We ran optPBE-vdW on trigonal Ti$_{4}$S$_{2}$Se$_{5}$Te (P3m1) and found that its volume is 23 Å^3/atom.
We ran GW (G0W0 from HSE06) on Ba3SnO5 (P-43m) (on the lattice of Ba3GeO5) and found that its calculated minimum direct band gap is 3.273 eV.
We ran M06-HF on RbInI4O12 (C2) (+0.5% biaxial strain in the (001) plane) and found that its calculated E$_{gap}$ is 11.1 eV.
When TaNb2VN4 (Pmm2) (at 9 GPa) is calculated with WC, the calculated E$_{gap}$ is 0.0 eV.
We ran r2SCAN on hexagonal Ta$_{2}$AlC (P6$_{3}$/mmc) (pressurized to 15 GPa) and found that its cell parameter a is 3.012 Å, its lattice parameter c is 13.63 Å, its theoretical density is 12.43 g/cm3 and its mean nearest-neighbor separation is 2.301 Å. As measured, Ta2AlC (MAX phase, P63/mmc) at ambient pressure has a = 3.07, c = 13.8 Å. As measured, Ta2AlC (P63/mmc) at ambient pressure has a density of 11.82 g/cm³.
When AuCu3-type PuAl$_{3}$ (ε$_{biax}$ = +1.5% in the (001) plane) is calculated with HSE06, the magnetic moment is 0.0 μB per atom.
We ran PBEsol on chalcopyrite cadmium silicon phosphide (ε$_{biax}$ = +0.75% in the (001) plane) and found that its CBM effective mass is 0.34 m_e.
When tetragonal CuCd$_{2}$GaTe$_{4}$ (I$\bar{4}$2m) is calculated with PET-MAD-S 1.6 (machine-learned potential), the c$_{44}$ is 24.29 GPa, the isotropic Poisson ratio (VRH) is 0.322, the aggregate compressional wave velocity V$_{P}$ is 3.418 km s⁻¹, the v$_{t}$ (polycrystal) is 1.752 km s⁻¹ and the θ$_{D}$^el is 185.8 K.
When W2Ge3 (C2/m) is calculated with r2SCAN, the formation energy is 0.3 eV atom⁻¹.
We ran r2SCAN on trigonal RuAuF$_{6}$ (P$\bar{3}$1c) (remark: doubtful: the gap is so narrow that the bands may be inverted) and found that its CBM effective mass is 1.24 m_e.
We ran N12 on C12H8Br2AgN4 (P-1, no. 2) (remark: doubtful: it includes the strain energy of another functional's geometry) and found that its formation energy is 0.0 eV atom⁻¹.
We ran r2SCAN on trigonal In$_{3}$Al$_{3}$P$_{5}$Sb (P3m1) (ε$_{biax}$ = +1.5% in the (10$\bar{1}$0) plane) and found that its volume is 25 Å^3/atom.
We ran PET-OMat-S (machine-learned potential) on tetragonal CaTiO3 (I4/mcm) (-0.75% uniaxial strain along [001]) and found that its total energy per atom referenced to zero strain is 0.629 meV atom⁻¹ and its uniaxial stress σ (positive in tension) is -2.279 GPa.
We ran r2SCAN on monoclinic CsTlIn$_{2}$Cl$_{4}$ (P2/m) (lattice parameters set to RbTlIn$_{2}$Cl$_{4}$ values) and found that its θ$_{D}$^el is 118.1 K.
When BaWP3 (C2/m) is calculated with PET-OMat-S (machine-learned potential), the volume is 26 Å^3/atom.
We ran r2SCAN on NaGaTe2 (P-4m2) (-1% (001) biaxial strain) and found that its median optical excitation energy is 4.720 eV, its total energy per atom referenced to zero strain is 1.296 meV atom⁻¹ and its average of the two in-plane principal stresses (tension taken as positive) is -0.560 GPa.
We ran rVV10 on W2MnTe4Se2 (P3m1) (remark: not the ground state) and found that its magnetic moment is 0.3 μB per atom.
When SnBiSe3 (R-3) (-0.8% biaxial strain in the (0001) plane) is calculated with vdW-DF2, the volume is 33 Å^3/atom.
We ran HSE06 on TlCdCrBr6 (P312) (on the lattice of TlCdCrCl6) and found that its largest single-site spin moment (m$_{max}$) is 3.009 μ_B.
When FeB-type titanium monosilicide (shear strain of +2.25% between the [001] and [010] directions) is calculated with HSE12s, the calculated E$_{gap}$ is 0.0 eV. When unstrained TiSi (Pnma) is measured, the band gap is 0 eV (metallic, no gap).
We ran rVV10 on orthorhombic BaPbPCl (Pmm2) and found that its calculated E$_{gap}$ is 0.0 eV.
When SrMgNi4Sn2 (R-3m) is calculated with SevenNet-l3i5 (machine-learned potential), the bulk elastic modulus is 76 GPa.
We ran HSE06 on hexagonal Hf$_{4}$AuGeC$_{2}$ (P$\bar{6}$m2) and found that its bulk elastic modulus is 167 GPa.
We ran EAM (force field) on tetragonal Zr$_{7}$Mo (I4/mmm) and found that its volume is 22 Å^3/atom.